Simulation summary

According to BEEF-vdW, Ti2NbAl5 (I4/mmm) (+2.25% shear strain between [100] and [001]) has a density of states within about 0.2 eV of the Fermi level of 0.633 states/eV per atom.

At the WC level, LuGaO3 (Imma) (remark: without LO-TO splitting) shows a highest zone-center phonon of 696 cm⁻¹.